Computed values

Cs2Rb2BeAsP [R3m], +2.25% biaxial strain in the (0001) plane | r²SCAN | strain energy: 3.923 meV/atom | mean in-plane stress (negative in compression): 0.672 GPa
CO2 [C2], -3% biaxial strain in the (001) plane | SevenNet-l3i5 (machine-learned potential) | strain energy: 14.16 meV/atom | mean in-plane stress (negative in compression): -8.130 GPa
TaBi2NaO6 [R3], biaxially strained by +1.5% in the (10-10) plane | AM05 | strain energy: 1.918 meV/atom | mean in-plane stress (negative in compression): 1.367 GPa
shcherbinaite (V2O5), +4.5% uniaxial strain parallel to [010] | GGA-PBEsol | strain energy: 8.418 meV/atom | uniaxial stress (+ tensile, − compressive): 4.935 GPa
SiS2 [Pna21], +1.5% biaxial strain in the (001) plane, other dimensions held | SCAN+rVV10 | strain energy: 2.215 meV/atom | mean in-plane stress (negative in compression): 1.307 GPa
hexagonal LiO [P63/mmc], -0.5% uniaxial strain along [11-20] | GGA-PBEsol | strain energy: 0.156 meV/atom | uniaxial stress (+ tensile, − compressive): -0.774 GPa
Co2Ca2BSi [Immm], biaxially strained by -2% in the (100) plane | r²SCAN (remark: doubtful) | strain energy: 6.801 meV/atom
antifluorite Li2Te, biaxially strained by -1% in the (001) plane | SevenNet-0 (machine-learned potential) | strain energy: 0.577 meV/atom | mean in-plane stress (negative in compression): -0.400 GPa
LT-PtTiGe, uniaxially strained by +1.5% along [110], zero transverse strain | PET-OMAD-S (machine-learned potential) | strain energy: 2.989 meV/atom | uniaxial stress (+ tensile, − compressive): 3.659 GPa
AlInP2 [I-42d], biaxially strained by -1.5% in the (001) plane | rVV10 | strain energy: 3.508 meV/atom | mean in-plane stress (negative in compression): -1.617 GPa
NbScSrBaO6 [Cm], biaxially strained by +0.5% in the (001) plane | PET-MAD-S 1.6 (machine-learned potential) | strain energy: 0.587 meV/atom | mean in-plane stress (negative in compression): 1.401 GPa
TaP [I41md], +1.6% biaxial strain in (001), no Poisson relaxation | LDA | strain energy: 13.31 meV/atom | mean in-plane stress (negative in compression): 8.464 GPa
YLiCl4 [C2/m], -1% uniaxial strain parallel to [010] | PET-OMat-S+D3(BJ) (machine-learned potential) | strain energy: 0.377 meV/atom | uniaxial stress (+ tensile, − compressive): -0.492 GPa
zircon (ZrSiO4), +4.5% biaxial strain in (110), no Poisson relaxation | SevenNet-l3i5 (machine-learned potential) | strain energy: 63.80 meV/atom | mean in-plane stress (negative in compression): 18.38 GPa
ZnS [P3m1], biaxially strained by +1.6% in the (0001) plane | Stillinger-Weber (force field) | strain energy: 2.897 meV/atom | mean in-plane stress (negative in compression): 1.470 GPa
PbBaI [R-3m], +3% uniaxial strain parallel to [11-20] | r²SCAN+rVV10 | strain energy: 2.751 meV/atom | uniaxial stress (+ tensile, − compressive): 0.674 GPa
zinc-blende MgSe, biaxially strained by +3% in the (001) plane | PET-OMat-S (machine-learned potential) | strain energy: 6.154 meV/atom | mean in-plane stress (negative in compression): 1.239 GPa
Mg2SSe [R-3m], -3% biaxial strain in (0001), no Poisson relaxation | BEEF-vdW | strain energy: 19.46 meV/atom | mean in-plane stress (negative in compression): -5.671 GPa
Zn2Cd3Te5 [R3m], -1.5% uniaxial strain parallel to [11-20] | GGA-PBEsol | strain energy: 1.055 meV/atom | uniaxial stress (+ tensile, − compressive): -0.715 GPa
In4SeS3 [Cm], biaxially strained by +0.5% in the (100) plane | r²SCAN+D3(BJ) | strain energy: 0.393 meV/atom | mean in-plane stress (negative in compression): 0.457 GPa
Al2In3P5 [I-4m2], biaxially strained by -2% in the (001) plane | GFN1-xTB (tight binding) | strain energy: 5.003 meV/atom | mean in-plane stress (negative in compression): -1.672 GPa
Cd3MgO4 [P-43m], +0.75% uniaxial strain parallel to [110] | GGA-PBEsol | strain energy: 0.158 meV/atom | uniaxial stress (+ tensile, − compressive): 0.454 GPa
ZnMgTe2 [P-4m2], +1.2% uniaxial strain parallel to [001] | r²SCAN | strain energy: 0.445 meV/atom | uniaxial stress (+ tensile, − compressive): 0.419 GPa
h-BN [P63/mmc], +1% uniaxial strain along [11-20], other dimensions held | LDA | strain energy: 2.389 meV/atom | uniaxial stress (+ tensile, − compressive): 8.938 GPa